{"formula": "Mg7Sn", "sg": "P-6m2, no. 187", "xc": "r2SCAN meta-GGA", "ρ(300 K) [micro-ohm cm]": 15}
{"formula": "TaW3Rh2", "sg": "Cmmm, no. 65", "xc": "DFT (PBEsol)", "ρ(300 K) [micro-ohm cm]": 15}
{"formula": "Mg3Y4Al", "sg": "P4/mmm, no. 123", "xc": "DFT (PBEsol)", "ρ(300 K) [micro-ohm cm]": 84}
{"formula": "PtAuAg2", "sg": "P-6m2, no. 187", "xc": "DFT (PBEsol)", "ρ(300 K) [micro-ohm cm]": 3}
{"formula": "MoRu3", "sg": "Pmm2, no. 25", "xc": "DFT (PBEsol)", "ρ(300 K) [micro-ohm cm]": 15}
{"formula": "Zr3Ga", "sg": "Pmmn", "xc": "DFT (PBEsol)", "ρ(300 K) [micro-ohm cm]": 116}
{"formula": "α-Sc", "xc": "r2SCAN meta-GGA", "ρ(300 K) [micro-ohm cm]": 57, "expt.": "resistivity 61 μΩ cm (hcp)"}
{"formula": "IrPtAl2", "sg": "Cmme, no. 67", "case": "lattice parameters set to IrCuAl2 values", "xc": "DFT (PBEsol)", "ρ(300 K) [micro-ohm cm]": 21}
{"formula": "Zr3RhGa5", "sg": "P-62m, no. 189", "xc": "r2SCAN meta-GGA", "ρ(300 K) [micro-ohm cm]": 50}
{"formula": "AlZr2Ti", "sg": "P4/mmm, no. 123", "xc": "DFT (PBEsol)", "ρ(300 K) [micro-ohm cm]": 51}
{"formula": "Li2BaMg2Si2", "sg": "R-3m, no. 166", "xc": "DFT (PBEsol)", "remark": "doubtful", "ρ(300 K) [micro-ohm cm]": 70}
{"formula": "MgAgZn2", "sg": "I4/mmm, no. 139", "xc": "r2SCAN meta-GGA", "ρ(300 K) [micro-ohm cm]": 7}
{"formula": "PdRh2", "sg": "P-3m1, no. 164", "xc": "r2SCAN meta-GGA", "ρ(300 K) [micro-ohm cm]": 9}
{"formula": "ordered Mo0.625W0.375", "sg": "P4/mmm, no. 123", "case": "lattice parameters set to Ta5W3 values", "xc": "r2SCAN meta-GGA", "ρ(300 K) [micro-ohm cm]": 9}
{"formula": "HfZr2MoN4", "sg": "P-6m2", "xc": "r2SCAN meta-GGA", "ρ(300 K) [micro-ohm cm]": 127}
{"formula": "ScNiAl", "sg": "P-62m, no. 189", "xc": "r2SCAN meta-GGA", "ρ(300 K) [micro-ohm cm]": 36}
{"formula": "Mg2NiAg", "sg": "Fm-3m", "xc": "r2SCAN meta-GGA", "ρ(300 K) [micro-ohm cm]": 5}
{"formula": "ZrTa2C2", "sg": "Immm, no. 71", "xc": "DFT (PBEsol)", "ρ(300 K) [micro-ohm cm]": 16}
{"formula": "Ir7Zn", "sg": "Fm-3m", "xc": "r2SCAN meta-GGA", "ρ(300 K) [micro-ohm cm]": 10}
{"formula": "Ru2IrNi2Al5", "sg": "P4mm, no. 99", "case": "uniaxial [100] strain of +3%", "xc": "r2SCAN meta-GGA", "ρ(300 K) [micro-ohm cm]": 13}
{"formula": "ScTiCu4GaAl", "sg": "P4/mmm", "xc": "DFT (PBEsol)", "ρ(300 K) [micro-ohm cm]": 16}
{"formula": "YZn2GaAl", "sg": "Imm2", "xc": "DFT (PBEsol)", "ρ(300 K) [micro-ohm cm]": 12}
{"formula": "ZrMoN", "sg": "P4/nmm", "case": "+0.5% uniaxial strain along [110]", "xc": "r2SCAN meta-GGA", "ρ(300 K) [micro-ohm cm]": 20}
{"formula": "VTaP2", "sg": "P-3m1, no. 164", "case": "lattice parameters set to VWP2 values", "xc": "r2SCAN meta-GGA", "ρ(300 K) [micro-ohm cm]": 26}
{"formula": "Ti5Cu", "sg": "P4/mmm", "xc": "DFT (PBEsol)", "ρ(300 K) [micro-ohm cm]": 71}
{"formula": "CaLaAu2", "sg": "Fm-3m, no. 225", "xc": "DFT (PBEsol)", "ρ(300 K) [micro-ohm cm]": 22}
{"formula": "W2V2Si3Ge", "sg": "Pm, no. 6", "case": "lattice parameters set to W2Ti2Si3Ge values", "xc": "DFT (PBEsol)", "ρ(300 K) [micro-ohm cm]": 28}
{"formula": "SrPd2P2", "sg": "I4/mmm", "xc": "r2SCAN meta-GGA", "ρ(300 K) [micro-ohm cm]": 24}
{"formula": "LaIn2Ge2", "sg": "P-3m1, no. 164", "xc": "DFT (PBEsol)", "ρ(300 K) [micro-ohm cm]": 58}
{"formula": "SrPt3Cu2", "sg": "P6/mmm, no. 191", "xc": "DFT (PBEsol)", "ρ(300 K) [micro-ohm cm]": 23}
{"formula": "WMo2", "sg": "P4/nmm", "case": "on the lattice of TaMo2", "xc": "DFT (PBEsol)", "ρ(300 K) [micro-ohm cm]": 7}
{"formula": "Ta2WTiC2", "sg": "Pm, no. 6", "xc": "r2SCAN meta-GGA", "ρ(300 K) [micro-ohm cm]": 34}